Compound; Space group; Theory; Result
rhombohedral Ba₁₅Be₄O₁₂Te₇; R3̄m, #166; hybrid DFT (HSE06); calculated min. direct gap 3.38 eV
rhombohedral ZnAl₂GeO₆; R3, #146; DFT (r2SCAN); "conduction-band density of states effective mass 0.35 mₑ; m*e along the lightest axis 0.35 mₑ; electron effective mass in the heaviest direction 0.39 mₑ; splitting between the lowest and next conduction bands at the conduction band minimum 3.10 eV; hole density-of-states effective mass 4.40 mₑ; smallest principal effective mass of holes 1.90 mₑ"
trigonal Nb₂NS₂; P3̄m1, #164; r²SCAN+rVV10, from the optical spectrum; Drude plasma energy ħω_p 3.82 eV
Cs2AgPbBr2Cl4; I4/mmm; r²SCAN+rVV10; E_f -1.5 eV/atom
orthorhombic Zn₃GeP₂S₂; Pmc2₁, #26; DFT (r2SCAN); CBM effective mass 0.29 mₑ
tetragonal Sr₃Hg₂; P4/mbm, #127; r²SCAN+rVV10; net magnetization 0.0 μ_B/atom
hexagonal LiBa(CO₃)F; P6̄, #174; DFT (r2SCAN); "largest squared coupling factor of the longitudinal thickness mode 1.3 %; piezoelectric charge coefficient d33 along the direction of its maximum 7.1 pC/N; maximum longitudinal piezoelectric stress coefficient 0.34 C/m²; g33,max 81.5 mV m/N; piezoelectric d coefficient for hydrostatic loading 0.0 pC/N; largest shear piezoelectric strain constant 14.3 pC/N"
monoclinic Li₂BiSbO₆; C2, #5; DFT (r2SCAN); E_f -1.6 eV/atom